formula & case & method & remark & total Bader charge of the gas-derived atoms in the adsorbed product state [e] \\
\hline
a-SiO2 with a free-OH surface coverage of 1.4 groups/nm² & etch step (*O)3Si(OH) + H2O(g) → (*O)2Si(OH)2 + *OH (H2O breaking the Si-O back bond), four-coordinate Si site, Si-O = 1.62/1.64/1.64/1.66 Å in the initial state, 1.66 Å bond dissociates, 1.45 nm² periodic cell & r²SCAN+rVV10 & one patch of a glass that a learned potential made; one site of one small amorphous model; other bonds change too; the surface is metastable, as it has a lower form; charges from the smooth valence density & -0.08 \\